Simulation summary

crystal & case & functional & remark & ΔE$_{seg}$ (reference: solute at its most stable site in bulk Mo, negative = favourable) [eV] \\
\hline
asymmetric Σ51 (1 -4 0)/(-10 -2 7) grain boundary (48.9°) in bcc Mo with an interstitial C atom & site ranked 10 of 123 from the most stable by a learned potential, 0.81 solute atoms per nm² & r²SCAN & not checked against measurements; the solute changed the boundary's structure & -2.00 \\